Calculated properties

r²SCAN+rVV10 predicts that BaMgTe₂ [Pnma, orthorhombic] has a mean Bader basin volume V_Bader of Ba of 29.1 Å3, a mean Bader basin volume V_Bader of Mg of 7.4 Å3 and a mean Bader basin volume V_Bader of Te of 51.2 Å3.
r²SCAN+rVV10 gives KYbPS₄ [Pnma, orthorhombic] a mean Bader basin volume V_Bader of K of 21.7 Å3, a mean Bader basin volume V_Bader of Yb of 16.1 Å3, a mean Bader basin volume V_Bader of P of 9.9 Å3 and a mean Bader basin volume V_Bader of S of 30.0 Å3.